Formula; Symmetry; Theory; Remark; top zone-centre optical mode [cm⁻¹]
Be2AsN3; Cmc21; PET-OMAD-S (machine-learned potential); without LO-TO splitting; 823